Simulation summary

PBE+D3(BJ) predicts that an atomically thin sheet of monoclinic W3MoS6Se2 (space group Cm) (2 layers) has a cleavage energy of 0.58 J/m2.

MACE-MPA-0+D3(BJ) (machine-learned potential) predicts that an atomically thin sheet of rhombohedral Sb2STe2 (space group R3m) (3 layers) has a cleavage energy of 0.53 J/m2.

DFT (LDA) gives an atomically thin sheet of rhombohedral InGaSSe (space group R3m) (1 layer) a cleavage energy of 0.16 J/m2.

DFT (LDA) gives an atomically thin sheet of hexagonal NbSSe (space group P63mc) (2 layers) (remark: doubtful: it includes the strain energy of another functional's geometry) a cleavage energy of 0.34 J/m2.